compound; case; theory; remark; result
(101) facet of SiO2 in the α-cristobalite phase capped with 4.9 F per nm²; "C atom (bonded to 3 H and Si; one of 2 alike) of intact adsorbed SiMe2(NMe2)2, at a coverage of 0.61/nm²"; PBEsol ΔSCF on r²SCAN+rVV10 geometries; its lab check passed, but had no case like this; core-level C 1s binding energy (from the vacuum level of the adsorbate-free surface, calibrated to one measured line) 290.57 eV
one niobium atom incorporated substitutionally on the silicon sublattice of TiSi2 (C54 phase) 4.6 Å below the Si/Ti-terminated (131) surface; lattice parameters a < b < c; BEEF-vdW on rescaled rev-vdW-DF2 geometries; the same calculation in rev-vdW-DF2 missed its lab check on pure metals; substitution energy (Nb taken from solid Nb, Si returned to solid Si) 1.48 eV
dissociation of adsorbed SiH2Cl2 into SiH2Cl* and Cl* on the Ru/Si-terminated (110) surface of CsCl-type RuSi at an extra Si precoverage of 14.4 nm⁻²; 0.97 nm² surface supercell; rev-vdW-DF2; this method missed its lab check on clean surfaces' barriers; "activation barrier from the adsorbed reactant 0.91 eV; energy of the transition state relative to the gas-phase reactant 0.53 eV"
CdTe (F-43m) with Cl replacing 1.56% of the Te atoms (2.3×10²⁰ cm⁻³); ordered neutral dopants, r2SCAN+rVV10 lattice parameters of the pristine host, spin-orbit coupling neglected; r2SCAN; not checked against measurements; number of free electrons per dopant 1
Si(100)-(2×1), with one Cl on each dimer atom; "surface Cl atom (bonded to Si, and to Al of the adsorbate; 0.2 Å below the adsorbate-free surface's top heavy atom) beside intact adsorbed AlHMe2, coverage 0.85 per nm²"; r²SCAN ΔSCF on r²SCAN+rVV10 geometries; "its lab check passed, but had no case like this; at best metastable, as a reacted form is lower"; core-level Cl 2p3/2 binding energy (from the vacuum level of the adsorbate-free surface, calibrated to one measured line) 205.12 eV
aluminum nitride; W_Al defect, charge -1, spin 2, about Cs symmetry, nucleus: N with 3 Al at 1.83 to 1.86 Å and 1 W at 2.16 Å, 2.16 Å from the atom with the most spin, mean of 2 alike; PBEsol on HSE06 geometries; "sensitive to the k-mesh; the sign means little, as η is near 1"; quadrupole coupling eQVzz/h of ¹⁴N -0.38 MHz
sapphire (aluminum oxide); Ca_Al–La_Al complex, charge 0, spin 1/2, about C1 symmetry, nucleus: O with 4 Al at 1.85 to 1.99 Å, 2.58 Å from the atom with the most spin; HSE06; -; "principal ¹⁷O hyperfine value (smallest in size) 1.08 MHz; principal ¹⁷O hyperfine value (middle in size) 1.12 MHz; principal ¹⁷O hyperfine value (largest in size) -10.4 MHz; core-polarization part of the isotropic ¹⁷O hyperfine coupling 2.96 MHz"
reaction MoCp2Cl2(g) + 6 H2(g) → Mo(s) + 5 C2H4(g) + 2 HCl(g); -; ωB97M(2) with measured sublimation enthalpies; the same calculation in ωB97M-V missed its lab check; reaction enthalpy at 298 K 1.14 eV
cleavage of the Si–N bond of the silicon nitride cluster model Si(NH2)3-NH2 by HF in aqueous solution; 1 additional explicit water molecule(s), 1 M etchant, competing associative route other than the lowest path found; LC-ωPBE-D3(BJ)/SMD//B3LYP-D4; "this method missed its lab check; ωB97M-V's Si-N barriers are far below those from measured etch rates"; Gibbs energy barrier at 25 °C (largest rise from the reactants or any minimum reached first) 21.5 kJ/mol
hcp-Ru STGB (10-13)[1-210] with Sn solute; 1 solute atom per 0.67 nm²; r2SCAN; "not checked against measurements; the host has moments that may be an artifact"; free-surface segregation energy from a substitutional site in bulk Ru (negative if bound) (solute at its most stable site on either fracture surface) -2.91 eV
Ce-doped antipolar orthorhombic Pbca ZrO2 with 6.25% of the cation sites occupied by Ce; in-plane lattice fixed to the polar phase's (001) plane at +2% biaxial strain, most stable orientation of this phase, one Zr30Ce2O64 special quasirandom structure; r²SCAN+rVV10; -; "volume per cation site 34.84 Å³; mean in-plane stress (positive if tensile) 7.2 GPa"
reaction Ir(cod)(Cp)* → Ir(cyclo[CCHCHCHCH])(cod)* + H* on Ir(211) precovered with 1.6 (Cp) per nm²; 1.82 nm² cell, cod: 1,5-cyclooctadiene; harmonic transition-state theory on rev-vdW-DF2; "this method missed its lab check on clean surfaces' barriers; an adsorbate's ring lies on the surface, and has nearly left its metal; the barrier may be far too high, as the path may not begin at the reactant's lowest pose; may be too fast, as any rise to the separated fragments isn't counted"; "log10 of the forward rate constant in s⁻¹ (200 °C) 6.7; log10 of the forward rate constant in s⁻¹ (300 °C) 7.8; log10 of the forward rate constant in s⁻¹ (400 °C) 8.5"